Simulation summary

We ran r²SCAN on an O vacancy (charge +1; the missing O was bonded to 1 In, 1 Ga and 1 Zn; nearest metals In at 2.3 Å, Zn at 2.6 Å, Zn at 2.8 Å, Ga at 2.9 Å and In at 3.1 Å) in a-InGaZnO4 (low density, 5.24 g/cc) (remark: not checked against measurements; a learned potential made the glass; it may ionize in a larger cell; this form is never the stable one in HSE06) and found that its overall ESR hyperfine broadening from In, Ga and H nuclei (standard deviation σ) is 542.1 mT, its residual In, Ga and H hyperfine-induced ESR width without the dominant nucleus (SD of the full spectrum about its centre) is 25.2 mT and its unpaired-spin participation ratio relative to the cell size (about 170 atoms) is 0.035.